DFT results

Task: estimate the r²SCAN result for CaPd4In6 (I-42m).
Answer: Drude plasma energy ħΩ_p 3.63 eV, Fermi-surface rms average of v_F 4.60 ×10⁵ m/s, ρ_0λ product 18.3 ×10⁻¹⁶ Ω m², minimum plasma frequency 3.51 eV, largest intraband plasma frequency 3.69 eV and ρλ product along the best axis 17.7 ×10⁻¹⁶ Ω m²

Q: What does r²SCAN give for Li4Ge5O12 (P-1)?
A: The hole mass 15° off the c-axis is 6.8 m0, the hole mass m_h at 7° off the b-axis is 11 m0 and the m_h at 12° to the (100) plane normal is 26 m0.

Task: estimate the r²SCAN result for AgAu₁₅In₄ (P4/mmm).
Answer: imaginary part of the interband dielectric function at 0.5 eV 60, imaginary part of the interband dielectric function at 0.75 eV 32, imaginary part of the interband dielectric function at 1 eV 13, imaginary part of the interband dielectric function at 1.25 eV 9.0, imaginary part of the interband dielectric function at 1.5 eV 9.9 and imaginary part of the interband dielectric function at 2 eV 7.8

Task: estimate the r2SCAN+U result for BaMnAlF₇ (C2/c).
Answer: B_0 74 GPa